Computed values

Within PBE0-D3(BJ)//ωB97X-D3(BJ), the gas-phase dissociation RhCp(C2H4) → RhCp + C2H4 (remark: not checked against measurements) is found to have a bond dissociation energy at 0 K of 1.85 eV. the gas-phase dissociation HiPr-amd → CH3CHNC(CH3)NHCH(CH3)2 + CH3 (parent molecule: N,N'-diisopropylacetamidine) was studied in B2GP-PLYP-D3(BJ)//ωB97X-D3(BJ) (remark: not checked against measurements), where its bond dissociation energy at 0 K equals 3.14 eV. Within B2GP-PLYP-D3(BJ)//ωB97X-D3(BJ), the gas-phase dissociation InMe(SiH3) → In(SiH3) + CH3 (remark: not checked against measurements) is found to have a bond dissociation energy at 0 K of 1.17 eV. the gas-phase dissociation EtCOMe → CH3CHC(O)CH3 + H (parent molecule: 2-butanone) was studied in ωB97M-V//ωB97X-D3(BJ) (remark: not checked against measurements), where its bond dissociation energy at 0 K equals 3.82 eV. the gas-phase dissociation Mn(EtCp)2 → Mn(EtCp) + EtCp was studied in B2GP-PLYP-D3(BJ)//ωB97X-D3(BJ) (remark: not checked against measurements; a ground state's spin is unsure), where its bond dissociation energy at 0 K equals 2.89 eV. the unimolecular gas-phase decomposition of FeI(CO) to FeI + CO was studied in ωB97M-V//ωB97X-D3(BJ) (remark: not checked against measurements; a ground state's spin is unsure), where its bond dissociation energy at 0 K equals 1.70 eV. Within PBE0-D3(BJ)//ωB97X-D3(BJ), the gas-phase dissociation LuF → Lu + F (remark: not checked against measurements; includes a large, rough spin-orbit shift; an atom's spin-orbit lowering may be too small) is found to have a bond dissociation energy at 0 K of 7.16 eV. Within PBE0-D3(BJ)//ωB97X-D3(BJ), the gas-phase dissociation SnMe2(CF3) → SnMe2 + CF3 (remark: not checked against measurements) is found to have a bond dissociation energy at 0 K of 1.66 eV. the dissociation of gaseous CH2=CF into CH2C and F (parent molecule: 1-fluorovinyl radical) was studied in CCSD(T)//ωB97X-D3(BJ) (remark: not checked against measurements), where its bond dissociation energy at 0 K equals 3.83 eV. the unimolecular gas-phase decomposition of MoOCl(NH2) to MoOCl + NH2 was studied in ωB97M-V//ωB97X-D3(BJ) (remark: not checked against measurements; a ground state's spin is unsure), where its bond dissociation energy at 0 K equals 3.73 eV. Within PBE0-D3(BJ)//ωB97X-D3(BJ), the unimolecular gas-phase decomposition of Ru(CO)3(NH3) to Ru(CO)2(NH3) + CO (remark: not checked against measurements) is found to have a bond dissociation energy at 0 K of 1.82 eV. Within r2SCAN-D4//ωB97X-D3(BJ), the gas-phase dissociation CHFClI → CHFI + Cl (remark: not checked against measurements) is found to have a bond dissociation energy at 0 K of 3.28 eV.